Computed values

optB88-vdW//r²SCAN+rVV10 run on amorphous SiO₂ with a methylated surface, used as a model of SiOCH, having 2.8 Si-CH₃ and 1.4 OH per square nanometer, reaction [C2H3O2]* + Ru(cymene)(chd) → [C2H3O2]Ru(cymene)* + chd (Ru(cymene)(chd) = (1,3-cyclohexadiene)(p-cymene)ruthenium) at a full inhibitor layer of acetic acid (bound by AcOH + OH* → C2H3O2* + H2O; 0.7 per nm²), 1.45 nm² supercell (remark: not checked against measurements; from a constrained structure, not a true saddle; one patch of a glass that a learned potential made; the constraint may raise the top; the slab may have a lower form; the true top may be higher) finished: transition-state energy relative to the separated reactants = 2.01 eV, transition-state energy relative to the adsorbed state = 3.07 eV